{"formula": "Si", "case": "Nb interstitial (Nb_i), charge 0, spin 1/2, about C3v symmetry, nucleus: Si with 4 Si at 2.32 to 2.48 Å and 1 Nb at 2.46 Å, 2.46 Å from the atom with the most spin, mean of 3 alike", "xc": "r2SCAN on HSE06 geometries", "remark": "sensitive to the k-mesh", "spin-up minus spin-down electron count in the atom's Voronoi cell [electrons]": 0.022}
{"formula": "4H-SiC", "sg": "P6_3mc", "case": "substitutional B on the Si site (B_Si), 4H polytype, charge 0, spin 1/2, on the hexagonal site of Si, about Cs symmetry, nucleus: Si with 4 C at 1.86 to 1.89 Å, 1.86 Å from the atom with the most spin, mean of 2 alike", "xc": "PBEsol on HSE06 geometries", "spin-up minus spin-down electron count in the atom's Voronoi cell [electrons]": 0.009}
{"formula": "monoclinic HfO2", "sg": "P2_1/c", "case": "substitutional B on the Hf site (B_Hf), charge 0, spin 1/2, about C1 symmetry, nucleus: Hf with 7 O at 2.03 to 2.20 Å, 2.18 Å from the atom with the most spin", "xc": "DD-PBE0 on HSE06 geometries", "spin-up minus spin-down electron count in the atom's Voronoi cell [electrons]": -0.013}
{"formula": "beta-Si3N4", "case": "substitutional Cr on the Si site (Cr_Si), charge -1, spin 3/2, about Cs symmetry, nucleus: Si with 4 N at 1.68 to 1.76 Å, 3.0 Å from the atom with the most spin, mean of 2 alike", "xc": "HSE06", "spin-up minus spin-down electron count in the atom's Voronoi cell [electrons]": 0.007, "spin-up minus spin-down s occupation in the atom's PAW sphere [electrons]": 0.001, "PAW-sphere p spin population of the atom [electrons]": 0.002, "N_d↑ − N_d↓ in the atom's PAW sphere [electrons]": 0.002}
{"formula": "α-quartz SiO2", "sg": "P3221", "case": "Sc on Si's site, charge +1, spin 1, about C1 symmetry, nucleus: Sc with 5 O at 1.85 to 2.32 Å, part of the defect, 3.27 Å from the atom with the most spin", "xc": "r2SCAN on HSE06 geometries", "remark": "a lower, rearranged state exists", "spin-up minus spin-down electron count in the atom's Voronoi cell [electrons]": -0.016}